- RhTeI in P3m1: hybrid DFT (HSE06) theoretical energy gap 1.16 eV
- Li6Pb2O5 in C2/m: hybrid DFT (HSE06) theoretical energy gap 3.57 eV
- ordered Cs0.25K0.75F in I-43m: HSE06 with spin-orbit coupling theoretical energy gap 7.65 eV
- LiYP2Se6 in P-31c: hybrid DFT (HSE06) theoretical energy gap 2.63 eV
- Li6SrON2 in R-3m: DFT (r2SCAN) theoretical energy gap 1.79 eV
- LuSe2 in P4/nmm: DFT (r2SCAN) theoretical energy gap 0.00 eV
- Cs3LuO3 in C2/m: hybrid DFT (HSE06) theoretical energy gap 3.79 eV
- lithium borofluoride in Cmcm: DD-r²SCANH theoretical energy gap 15.82 eV
- titanium(IV) oxide(B): r²SCANh theoretical energy gap 4.12 eV; vs expt.: band gap = 3.0 eV (TiO2 (B), n-type)
- YSnSe2Cl in Pnma, without spin polarization: DFT-PBE theoretical energy gap 0.59 eV
- RbNaPb2Se3 in P-1: DFT-PBEsol theoretical energy gap 1.04 eV
- Na2MoO4 in Fd-3m: an optimally tuned hybrid with spin-orbit coupling theoretical energy gap 7.25 eV; vs expt.: optical gap = 4.57 eV (absorption edge from [F(R)hv]^2 plot, UV-Vis diffuse reflectance)